Computed values

Task: estimate the LAK on r2SCAN geometries result for an O atom (of a hydroxyl; neighbours Ga at 2.03 Å (which has 5 O), In at 2.08 Å (4 O); H at 0.981 Å; 0.98 Å from the defect) at interstitial H (charge +1; as a hydroxyl; nearest metals Ga at 2.4 Å, In at 2.7 Å, Ga at 2.8 Å, Zn at 2.9 Å and In at 3.5 Å) in a-InGaZnO₄ at a low density of 5.53 g/cm³ (remark: such values missed their lab check; a learned potential made the glass).
Answer: ¹⁷O QCC (C_Q) 6.81 MHz and EFG asymmetry parameter η 0.70